{"formula": "perovskite CaTiO3 with 1 La for Ca and 1 Ga for Ti in 8 formula units", "case": "one quasi-random cell, stress-free, space group P1", "xc": "r²SCAN+rVV10", "remark": "not checked against measurements", "O contribution to the valence band maximum": 0.94, "Ti character of the CBM": 0.94}
{"formula": "CaZrO3 crystallized in a perovskite lattice", "case": "(001) epitaxial film at a biaxial misfit strain of +2%, P21/m phase", "xc": "r²SCAN+rVV10", "remark": "not checked against measurements", "O contribution to the valence band maximum": 0.96, "Zr character of the CBM": 0.86, "O character of the CBM": 0.08, "Ca character of the CBM": 0.07}
{"formula": "perovskite BaTiO3 with 7 Sn for Ti in 8 formula units", "case": "one quasi-random cell, stress-free, space group Pm-3m", "xc": "r²SCAN+rVV10", "remark": "not checked against measurements", "O contribution to the valence band maximum": 0.99, "Sn character of the CBM": 0.59, "O character of the CBM": 0.37}
{"formula": "(Be, Ta) co-doped anatase TiO2 (1 Be_Ti + 2 Ta_Ti in 16 f.u.)", "case": "most stable of the configurations tested, unstressed, P1 space group", "xc": "r²SCAN+rVV10", "remark": "not checked against measurements", "O contribution to the valence band maximum": 0.97, "Ti character of the CBM": 0.92, "Ta character of the CBM": 0.05}
{"formula": "perovskite CaTiO3 with 2 Zr for Ti in 8 formula units", "case": "one quasi-random cell, stress-free, space group P21", "xc": "r²SCAN+rVV10", "remark": "not checked against measurements; functionals give different space groups", "O contribution to the valence band maximum": 0.95, "Ti character of the CBM": 0.93}
{"formula": "perovskite CaTiO3 with 4 Y for Ca and 4 Al for Ti in 8 formula units", "case": "one quasi-random cell, stress-free, space group P1", "xc": "r²SCAN+rVV10", "remark": "not checked against measurements", "O contribution to the valence band maximum": 0.93, "Ti character of the CBM": 0.88, "O character of the CBM": 0.10}
{"formula": "Al-doped rutile TiO2 with 2 Al replacing Ti and 1 O vacancy per 8 formula units", "case": "lowest-energy config. found, (001) film, ε_biaxial = -2%, SG Cm", "xc": "r²SCAN+rVV10", "remark": "not checked against measurements", "O contribution to the valence band maximum": 0.98, "Ti character of the CBM": 0.90, "O character of the CBM": 0.09}
{"formula": "anatase polymorph of TiO2", "case": "(001) epilayer at 50% of the pseudomorphic strain on LaNiO3, SG I41/amd", "xc": "r²SCAN+rVV10", "remark": "not checked against measurements", "O contribution to the valence band maximum": 0.97, "Ti character of the CBM": 0.98}
{"formula": "Ba-doped SrTiO3 perovskite (1 Ba replacing Sr per 4 f.u.)", "case": "(001) film at -3% biaxial strain, space group Cmm2", "xc": "r²SCAN+rVV10", "remark": "not checked against measurements; for one orientation of the dopants", "O contribution to the valence band maximum": 0.98, "Ti character of the CBM": 0.95}
{"formula": "TiO2 (anatase, 8 f.u.) with 2 of the Ti sites occupied by Pb and 2 of the O sites vacant", "case": "most stable of the configurations tested, unstressed P-1 structure", "xc": "DFT-PBEsol", "remark": "not checked against measurements; the anatase cell is probably only metastable", "O contribution to the valence band maximum": 0.66, "Pb contribution to the valence band maximum": 0.27, "Ti contribution to the valence band maximum": 0.07, "Ti character of the CBM": 0.97}
{"formula": "anatase TiO2 with 3 Ga for Ti and 3 Ta for Ti in 8 formula units", "case": "one quasi-random cell, stress-free, space group P1", "xc": "r²SCAN+rVV10", "remark": "not checked against measurements", "O contribution to the valence band maximum": 0.93, "Ta contribution to the valence band maximum": 0.05, "Ti character of the CBM": 0.68, "Ta character of the CBM": 0.29}
{"formula": "Ti-site co-substituted BaTiO3 perovskite (1 Y + 1 Ta, 8-f.u. cell)", "case": "lowest-energy configuration in the search, zero-stress geometry, symmetry Cm", "xc": "r²SCAN+rVV10", "remark": "not checked against measurements", "O contribution to the valence band maximum": 0.99, "Ti character of the CBM": 0.77, "Ta character of the CBM": 0.14, "O character of the CBM": 0.08}
{"formula": "perovskite SrTiO3", "case": "(110) film at -3% biaxial strain, space group Imm2", "xc": "r²SCAN+rVV10", "remark": "not checked against measurements", "O contribution to the valence band maximum": 0.97, "Ti character of the CBM": 0.92}
{"formula": "perovskite SrTiO3 supercell of 4 formula units with 1 Ti replaced by W and 1 Sr removed", "case": "most stable of the configurations tested, unstressed, P1 space group", "xc": "r²SCAN+rVV10", "remark": "not checked against measurements", "O contribution to the valence band maximum": 0.97, "Ti character of the CBM": 0.44, "W character of the CBM": 0.44, "O character of the CBM": 0.11}
{"formula": "perovskite SrTiO3 with 1 Y for Ti and 1 Ta for Ti in 4 formula units", "case": "lowest arrangement found, stress-free, space group P1", "xc": "r²SCAN+rVV10", "remark": "not checked against measurements", "O contribution to the valence band maximum": 0.96, "Ti character of the CBM": 0.86, "O character of the CBM": 0.11}
{"formula": "rutile GeO2", "case": "stress-free, space group P42/mnm", "xc": "r²SCAN+rVV10", "remark": "not checked against measurements", "O contribution to the valence band maximum": 1, "Ge character of the CBM": 0.64, "O character of the CBM": 0.36}